First-principles data

r²SCAN predicts that tetragonal Ta<sub>5</sub>Pd<sub>2</sub> (I4/mmm, no. 139) (+2.4% biaxial strain in the (001) plane) has a lowest q = 0 optical phonon frequency ν<sub>opt</sub> (minus sign if imaginary) of 62.35 cm-1.
rVV10 gives monoclinic NbOCl<sub>2</sub>Br (C2/m, no. 12) a lowest q = 0 optical phonon frequency ν<sub>opt</sub> (minus sign if imaginary) of -111.2 cm-1.